Calculated properties

Q: What does r2SCAN+rVV10 give for the etch step (*N)SiF3 + HF(g) + NH3(g) → *NH + NH3(g) + SiF4(g) (HF breaking the last Si-N back bond, with NH3 as the proton's relay; once the site has reacted with 2 HF) on a-Si3N4 with 4.3 NH2/nm² and 4.3 NH/nm² (at the Si that starts bonded to F at 1.58, F at 1.58, F at 1.58 and N at 1.67 Å, whose 1.67 Å bond breaks, 1.16 nm² cell) (remark: one patch of a glass that a learned potential made; one site of one small amorphous model; the surface is metastable, as it has a lower form)?
A: The highest occupied orbital energy of the initial slab on the absolute vacuum scale is -5.13 eV and the vacuum-referenced lowest unoccupied eigenvalue of the slab prior to the step is -1.17 eV.

Task: estimate the r2SCAN+rVV10 result for the reaction O-H* + Ge(OEt)4 → O-Ge(OEt)3* + EtOH (first ligand exchange) on α-cristobalite SiO2(101) with 4.9 single silanols per nm² (1.63 nm² cell).
Answer: E_HOMO − E_vac of the slab after the reaction step with any gaseous product removed -7.06 eV, vacuum-referenced LUMO level of the slab after the step and desorption of any gaseous product -1.18 eV and net change over the step in the simulation cell's out-of-plane dipole (positive outwards, initial surface to final surface, any gas-phase product removed) 0.52 e Å

Q: What does r2SCAN+rVV10 give for the etch step (*Si)3Si(OH) + HF(g) + H2O(g) → (*Si)2SiF(OH) + *SiH + H2O(g) (HF breaking the Si-Si back bond, with H2O as the proton's relay) on Si(111), with one OH on each top Si atom (1.15 nm² cell) (remark: its k-points omit Γ, so the gap may be too wide)?
A: The highest occupied orbital energy of the initial slab on the absolute vacuum scale is -4.56 eV, the vacuum-referenced lowest unoccupied eigenvalue of the slab prior to the step is -3.26 eV, the E_HOMO − E_vac of the slab (after the step, any gaseous product desorbed) is -4.89 eV and the E_LUMO − E_vac of the slab (after the step, any gaseous product desorbed) is -3.58 eV.